We ran DFT-PBE on HfZr2N3 in I4/mmm and found that its N(E) within ~0.2 eV of E_F is 0.303 states/eV per atom.
When the Pt-Au-Ag compound Pt2AuAg in P2/m (biaxial ε_∥ = -1.5%, (001) plane) is calculated with DFT-PBEsol, the N(E) within ~0.2 eV of E_F is 0.452 states/eV per atom, the strain energy is 8.432 meV/atom and the average in-plane stress (tensile positive) is -6.024 GPa.